K<sub>2</sub>In<sub>2</sub>BiSb [No. 129] (wavelength: 1550, thickness: 10) was studied in PBEsol, from the optical spectrum, where its plasma energy of the free electrons equals 3.96 eV.

Within PBEsol, from the optical spectrum, Mg<sub>3</sub>Hf<sub>2</sub>N<sub>4</sub> [No. 166] (wavelength: 633, thickness: 10) is found to have a plasma energy of the free electrons of 3.32 eV.

Within r2SCAN, from the optical spectrum, Ti2Nb3W5Si8N22 [P-6m2] is found to have a plasma energy of the free electrons of 1.64 eV.

LiMg<sub>4</sub>HgSi [No. 123] (wavelength: 200, thickness: 10) was studied in r2SCAN, from the optical spectrum, where its plasma energy of the free electrons equals 4.12 eV.

Within r2SCAN, from the optical spectrum, Er<sub>5</sub>Hg<sub>2</sub>Te<sub>2</sub> [No. 64] is found to have a plasma energy of the free electrons of 1.30 eV.

Sr<sub>2</sub>LaSi<sub>5</sub> [No. 63] was studied in r2SCAN+rVV10, from the optical spectrum, where its plasma energy of the free electrons equals 3.39 eV.

Within r2SCAN, from the optical spectrum, Cs4K3GaAs2 [C2/m] (wavelength: 555, thickness: 200) is found to have a plasma energy of the free electrons of 2.01 eV.

Within r2SCAN, from the optical spectrum, Mo<sub>2</sub>C<sub>8</sub>O<sub>2</sub>NCl<sub>4</sub> [No. 38] is found to have a plasma energy of the free electrons of 3.46 eV.